When IrBiSb (space group P21/c) is calculated with r²SCAN with spin-orbit coupling, the inversion energy by r2SCAN (negative if inverted) is 0.51 eV. When SrCaAu2As2 (space group Pnnm) is calculated with r²SCAN with spin-orbit coupling, the inversion energy by r2SCAN (negative if inverted) is -0.84 eV. We ran r²SCAN with spin-orbit coupling on MgAuAs (space group Pnma) and found that its inversion energy by r2SCAN (negative if inverted) is -0.47 eV. When NaLaAu2As2 (space group Pnnm) is calculated with r²SCAN with spin-orbit coupling, the inversion energy by r2SCAN (negative if inverted) is -0.47 eV.